Within DFT-r2SCAN, tetragonal MgLi2GeS4 (I-4) is found to have an a-axis length of 5.627 Å and a length of lattice vector c of 10.57 Å. Al at the Nb position (Al_{Nb}) in L10 IrNb (Al doping level: 25%) was studied in DFT-r2SCAN, where its a-axis length equals 2.874 Å, its length of lattice vector c equals 3.751 Å, its average bond length at the dopant site (12 nearest neighbors) equals 2.801 Å and its relative variation of the volume per atom equals -2.261 %. Within DFT-r2SCAN, Mo substituting for Zr in SrZrO3 (Pnma) (12.5% Mo) is found to have an a-axis length of 5.821 Å, a b-axis lattice constant of 8.169 Å, a length of lattice vector c of 5.785 Å, an average bond length at the dopant site (6 nearest neighbors) of 2.045 Å and a relative variation of the volume per atom of -0.953 %. Within DFT-r2SCAN, Pt at the Rh position (Pt_{Rh}) in triclinic Ag2RhSr5 (P-1) (substitution level 1/4) is found to have an a-axis length of 7.511 Å, a b-axis lattice constant of 8.409 Å, a length of lattice vector c of 9.885 Å, an average bond length at the dopant site (6 nearest neighbors) of 3.007 Å and a relative variation of the volume per atom of 0.553 %.